Computed values

CCaO₃(001) surface in P-1, No. 2, 18.7 Å thick / DFT (PBEsol) / surface energy γ: 0.4 J m⁻² [experiment: CCaO3 (R-3c): surface energy = 0.23 J/m² (single crystal, 298 K)]
CdCu₂Nd₂(110) surface in Cmmm, No. 65, 4.0 Å thick / MACE-MPA-0 (machine-learned potential) / surface energy γ: 1.0 J m⁻²